{"compound": "Ac2GaN3", "space_group": "C2/c", "system": "(101) surface", "method": "DFT-r2SCAN", "surface energy σ [J/m²]": 1.03}
{"compound": "CuTi27C26", "space_group": "Fm-3m, cubic", "system": "NM calculation", "method": "DFT-r2SCAN", "density ρ [g/cc]": 4.97, "E_coh [eV/atom]": 6.99, "N(E_F) [per eV per atom]": 0.191}
{"compound": "Mg32Cs8Sb3As21", "space_group": "P4/mmm, tetragonal", "system": "gap: HSE06, wavelength: 589, thickness: 500", "method": "r2SCAN with independent particles and HSE06's gap, at long wavelengths", "n(0) (IPA)": 2.65, "static birefringence Δn (IPA)": 0.035}
{"compound": "Al11Ga4Li5O10N10", "space_group": "Pmc2_1, orthorhombic", "method": "DFT-HSE06", "E_form [eV/atom]": -1.97}
{"compound": "Pd3NiSb4", "space_group": "P2/m, monoclinic", "method": "OFR2", "net magnetization [μ_B/atom]": 0.00}
{"compound": "Cu3YP2", "space_group": "P-3m1, trigonal", "method": "DFT-r2SCAN", "net magnetization [μ_B/atom]": 0.00}
{"compound": "Si5O2N2", "space_group": "P21", "system": "(101) surface", "method": "DFT-r2SCAN", "ionization potential (IP) [eV]": 5.42}
{"compound": "ScMn3N4", "space_group": "Pm-3m, cubic", "method": "DFT-r2SCAN", "shear modulus μ [GPa]": 140, "modulus of elasticity [GPa]": 341}
{"compound": "BaAl3O10B3", "space_group": "P2_13, cubic", "method": "DFT-r2SCAN", "volume per atom [Å³/atom]": 13.8}
{"compound": "NbNiSr2O6", "space_group": "I4/m, tetragonal", "method": "r2SCAN+U", "E_form [eV/atom]": -2.72}
{"compound": "CrAlO3", "space_group": "R32, rhombohedral", "system": "(11-20) slab", "method": "DFT-r2SCAN", "surface energy σ [J/m²]": 2.17}
{"compound": "SrNiO2", "space_group": "Pnma", "method": "DFT-r2SCAN", "net magnetization [μ_B/atom]": 0.00}